Task: estimate the r²SCAN+rVV10 result for CuPdTe3 [P21/m].
Answer: computed band gap 0.00 eV

Q: What does r²SCAN+rVV10 give for ScGa2CrSe6 [R-3m]?
A: The volume is 22.6 Å³/atom.

Q: What does r²SCAN give for LiV4Co2B12 [Immm]?
A: The density is 5.18 g/cm³, the cohesive energy is 6.07 eV/atom and the states at Fermi level is 0.311 per eV per atom.

Task: estimate the r²SCAN+rVV10 result for TiRu2P3 [P21/c].
Answer: volume 13.9 Å³/atom

Task: estimate the r²SCAN result for Mn8Si [Cmcm].
Answer: largest atomic moment 3.63 μB, magnetisation 0.31 T and size of the spin polarisation at Fermi level 49 %

Q: What does r²SCAN+rVV10 give for MgScCl4 [P2/m]?
A: The volume is 22.6 Å³/atom.

Task: estimate the r²SCAN result for NiP2O6 (nickel(II) metaphosphate) [C2/c].
Answer: formation energy -2.11 eV/atom

Q: What does r²SCAN give for ZrB8 [C2/m]?
A: The volume is 8.3 Å³/atom.